First-principles data

Crystal	Symmetry	Case	Functional	Remark	Result
β-ZrF4 (-111) surface	-	top Zr atom (originally bonded to 6 F) carrying 3 Me2amd (the surface has 3 F fewer; Me2amd = N,N'-dimethylacetamidinate), simulation cell with a 1.80 nm² cross-section parallel to the surface	r²SCAN+rVV10	-	q_Bader(Zr) 2.66 e; summed ligand Bader charge -1.49 e; displacement of the Zr atom away from the surface 1.42 angstrom; smallest bond length linking the zirconium atom to the surface 2.15 angstrom; number of surface atoms still bonded to the Zr atom 3
adsorbate-free m-ZrO2(-111)	-	top Zr atom (originally bonded to 6 O) carrying 3 OiPr (the surface has 3 H on its O atoms), simulation cell with a 1.33 nm² cross-section parallel to the surface	r²SCAN+rVV10	a state may be metastable; crowded by its periodic images	q_Bader(Zr) 2.69 e; summed ligand Bader charge -2.00 e; displacement of the Zr atom away from the surface 0.57 angstrom; smallest bond length linking the zirconium atom to the surface 2.15 angstrom; number of surface atoms still bonded to the Zr atom 5
rhombohedral LaAlO3	R-3c, No. 167	Zr atom occupying a La lattice site	r2SCAN	this charge state isn't settled	net atomic charge of Zr from Bader analysis, defect charge state -1 1.96 e
amorphous ZrF4 (a-ZrF4)	-	top Zr atom (originally bonded to 6 F) carrying 3 hfac (the surface has 3 F fewer), simulation cell with a 1.39 nm² cross-section parallel to the surface	r²SCAN+rVV10	a state may be metastable; crowded by its periodic images; one site of one small amorphous model	q_Bader(Zr) 2.87 e; summed ligand Bader charge -1.96 e; displacement of the Zr atom away from the surface 0.09 angstrom; smallest bond length linking the zirconium atom to the surface 2.09 angstrom; number of surface atoms still bonded to the Zr atom 4